First-principles data

According to HSE06 ΔSCF on r2SCAN+rVV10 geometries, a C atom (bonded to 3 H and C; one of 5 alike) of intact adsorbed Ta(OEt)5 on SiO2(101) (α-cristobalite, single SiOH: 4.9 nm⁻²) (adsorption density 0.61 nm⁻²) (remark: not checked against measurements) has a core-level C 1s binding-energy shift (relative to C bonded to 3 H and C in gaseous Ta(OEt)5) of -0.33 eV.